{"compound": "rhombohedral Sr5Ca3Ni2S12", "space_group": "R32", "method": "HSE06", "volume [Å³/atom]": 23.0}
{"compound": "trigonal LaScPd2Ga2(10-10) slab", "space_group": "P-3m1", "system": "15.4 Å thick", "method": "vdW-DF", "remark": "doubtful: it includes the strain energy of another functional's geometry", "surface energy [J/m2]": 1.31}
{"compound": "hexagonal zirconium monoxide", "space_group": "P-62m", "system": "substitutional Lu impurity at the Zr site (6-fold site), 1 out of 18", "method": "r2SCAN+SOC", "remark": "doubtful: it includes the strain energy of another functional's geometry", "substitution energy [eV]": -0.41}
{"compound": "tetragonal NiAu3", "space_group": "P4/mmm", "method": "vdW-DF-C09", "density of states within about 0.4 eV of the Fermi level [states/eV per atom]": 0.946}
{"compound": "SrLa2Cu6", "space_group": "P6/mmm", "method": "PET-OMAD-S (machine-learned potential)", "remark": "doubtful: it relaxed to a cell whose proportions differ from the given one's by over 8%", "volume [Å³/atom]": 19.9}
{"compound": "trigonal Ta3MnGa2C2", "space_group": "P3m1", "method": "PBEsol+DMFT", "largest lasting moment of a d shell in the paramagnet [μB]": 2.128, "largest instantaneous moment of a d shell [μB]": 2.755}
{"compound": "hexagonal Zr4InN3", "space_group": "P6_3/mmc", "system": "neutral native In interstitial, 48-atom host supercell, chemical potentials taken from the elemental phases", "method": "BEEF-vdW", "remark": "doubtful: it includes the strain energy of another functional's geometry", "defect formation energy [eV]": 4.79}
{"compound": "Chevrel-phase SrMo6Se8", "system": "substitutional W impurity at the Mo site, 1 out of 12", "method": "PBEsol", "density of states within about 0.4 eV of the Fermi level [states/eV per atom]": 0.425}